Simulation summary

Compound & Case & Method & Remark & q(E$_F$ = E$_{VBM}$), a-In$_3$GaZn$_2$O$_8$ [e] & Stable defect charge for the Fermi level at the bottom of the conduction band of amorphous In$_3$GaZn$_2$O$_8$ [e] \\
\hline
indium interstitial close to the amorphous HfO$_2$/amorphous In$_3$GaZn$_2$O$_8$ interface & 1.0 Å into the amorphous HfO2 from interface 1, bonded to 4 O at charge +3, bonded to 1 In + 3 O at charge +1 & HSE06 & one site in one model; shallow levels aren't counted; includes a wider rearrangement of the stack & 3 & 1 \\